Simulation summary

Hf3 Nb1 S8 in P$\bar{3}$m1, phosphorus substituting for sulfur (site 3 of 4), 1 in 24 by rVV10 => ΔE$_{sub}$ 2.77 eV
PtTa2S6 in C2/m, As substituting for S (site 1 of 3), 1 in 18 by SOGGA (remark: doubtful: it includes the strain energy of another functional's geometry) => ΔE$_{sub}$ 1.53 eV
Hf1 Rh1 Ru1 Zr1 in F$\bar{4}$3m by MACE-MPA-0 (machine-learned potential) => average volume per atom 17.5 Å³ per atom
Ca1 La2 Zn1 in P4mm by PET-MAD-S 1.6 (machine-learned potential) => wavenumber of the lowest-lying optical phonon at the Brillouin zone centre (negative if imaginary) 57.43 1/cm
Ge3 Nb4 V1 in I4/mcm by DFT (PBEsol) => wavenumber of the lowest-lying optical phonon at the Brillouin zone centre (negative if imaginary) 90.12 1/cm
Ag2Cu4Al in R3m, Ni substituting for Cu (site 3 of 4), 25% Ni by BLYP (remark: doubtful) => total spin magnetic moment of the cell 0.219 Bohr magnetons, max. atomic spin moment m$_{s}$ 0.213 Bohr magnetons
chalcopyrite AgAlS$_{2}$ in I$\bar{4}$2d, tin substituting for silver, 1 in 8 by r2SCAN meta-GGA => ΔE$_{sub}$ 2.45 eV
Pt1 S3 Sn1 Te1 in P3m1, phosphorus substituting for sulfur (site 2 of 3), 1 in 12 by rev-vdW-DF2 => ΔE$_{sub}$ 0.58 eV
As1 P1 in P2$_{1}$/m, 2D slab, 2 layers by MS1 => E$_{vac}$ − E$_{VBM}$ 5.56 eV
ordered Na$_{0.5}$Li$_{1.5}$MnBr$_{2}$Cl$_{2}$ in Pm by DFT (PBEsol) => ΔH$_{f}$ -1.42 eV atom⁻¹
Fe1 La2 Mg1 S6 in R$\bar{3}$ by r2SCAN meta-GGA => near-Fermi-level density of states (DOS, window half-width ≈ 0.4 eV) 0.437 states/eV per atom, DOS spin polarization near E$_{F}$ -76.15 %, max. atomic spin moment m$_{s}$ 1.828 Bohr magnetons
CaPd4Ga6 in P-6m2, Al substituting for Ga (11-fold site), 16.7% Al by MS1 => near-Fermi-level density of states (DOS, window half-width ≈ 0.4 eV) 0.350 states/eV per atom